Calculated properties

Compound & Symmetry & Method & Remark & Result \\
\hline
TiTaNiAl$_5$ & P4/mmm, no. 123 & DFT-HSE06 & doubtful & VRH shear modulus G 64.97 GPa; Hill-averaged Young's modulus 165.1 GPa; second-order elastic constant C$_{11}$ 170.7 GPa; second-order elastic constant C$_{12}$ 106.8 GPa; second-order elastic constant C$_{13}$ 77.62 GPa; second-order elastic constant C$_{33}$ 215.3 GPa \\
Sc$_2$FeSn$_4$Ge$_2$ & I4/mmm, no. 139 & DFT-r2SCAN & - & VRH shear modulus G 30.71 GPa; Hill-averaged Young's modulus 81.80 GPa; second-order elastic constant C$_{11}$ 107.4 GPa; second-order elastic constant C$_{12}$ 64.53 GPa; second-order elastic constant C$_{13}$ 57.86 GPa; second-order elastic constant C$_{33}$ 161.8 GPa \\
CdHgZn2Te4 & Pm & Stillinger-Weber (force field) & - & VRH shear modulus G 18.71 GPa; Hill-averaged Young's modulus 49.70 GPa; Poisson's ratio (Voigt–Reuss–Hill average) 0.328; speed of sound (longitudinal, polycrystalline) 3.382 km/s; aggregate shear-wave velocity V$_S$ 1.710 km/s; elastic Debye temperature θ$_D$ 181.8 K \\
TaIrCo$_4$ & F-43m, no. 216 & DFT (LDA) & doubtful & VRH shear modulus G 132.6 GPa; Hill-averaged Young's modulus 345.1 GPa; second-order elastic constant C$_{11}$ 464.0 GPa; second-order elastic constant C$_{12}$ 201.7 GPa; second-order elastic constant C$_{44}$ 133.6 GPa; spin-orbit-induced magnetic anisotropy energy (positive for an easy axis) 0.000 meV atom⁻¹ \\
TiCo4Ge3 & I4/mmm & PET-OMat-S (machine-learned potential) & - & VRH shear modulus G 38.88 GPa; Hill-averaged Young's modulus 107.8 GPa; second-order elastic constant C$_{11}$ 225.8 GPa; second-order elastic constant C$_{12}$ 101.3 GPa; second-order elastic constant C$_{13}$ 144.9 GPa; second-order elastic constant C$_{33}$ 186.3 GPa \\
ZnIn$_2$GeN$_4$ & I-42m, no. 121 & DFT-PBEsol & - & VRH shear modulus G 69.03 GPa; Hill-averaged Young's modulus 180.2 GPa; second-order elastic constant C$_{11}$ 207.4 GPa; second-order elastic constant C$_{12}$ 123.8 GPa; second-order elastic constant C$_{13}$ 129.3 GPa \\
In$_2$SiO$_5$ & Pnma, no. 62 & MACE-MPA-0 (machine-learned potential) & - & VRH shear modulus G 42.15 GPa; Hill-averaged Young's modulus 112.7 GPa; Poisson's ratio (Voigt–Reuss–Hill average) 0.337; speed of sound (longitudinal, polycrystalline) 5.834 km/s; aggregate shear-wave velocity V$_S$ 2.895 km/s; elastic Debye temperature θ$_D$ 401.9 K \\
SbGaO$_3$ & Pm-3m, no. 221 & DFT-PBEsol & - & VRH shear modulus G 93.78 GPa; Hill-averaged Young's modulus 241.8 GPa; second-order elastic constant C$_{11}$ 322.1 GPa; second-order elastic constant C$_{12}$ 125.7 GPa; second-order elastic constant C$_{44}$ 90.93 GPa \\
Zr10NbW & P-1 & PET-OMat-S (machine-learned potential) & - & VRH shear modulus G 19.93 GPa; Hill-averaged Young's modulus 55.44 GPa; Poisson's ratio (Voigt–Reuss–Hill average) 0.391; speed of sound (longitudinal, polycrystalline) 3.864 km/s; aggregate shear-wave velocity V$_S$ 1.637 km/s; elastic Debye temperature θ$_D$ 196.3 K \\
WPt$_4$ & I4/m, no. 87 & SevenNet-l3i5 (machine-learned potential) & - & VRH shear modulus G 82.99 GPa; Hill-averaged Young's modulus 227.1 GPa; second-order elastic constant C$_{11}$ 378.6 GPa; second-order elastic constant C$_{12}$ 230.2 GPa; second-order elastic constant C$_{13}$ 249.0 GPa; second-order elastic constant C$_{33}$ 367.7 GPa \\
PtCu$_5$Co$_4$ & P3m1, no. 156 & MACE-MPA-0 (machine-learned potential) & - & VRH shear modulus G 63.47 GPa; Hill-averaged Young's modulus 168.5 GPa; second-order elastic constant C$_{11}$ 278.2 GPa; second-order elastic constant C$_{12}$ 145.4 GPa; second-order elastic constant C$_{13}$ 86.92 GPa; second-order elastic constant C$_{33}$ 272.6 GPa \\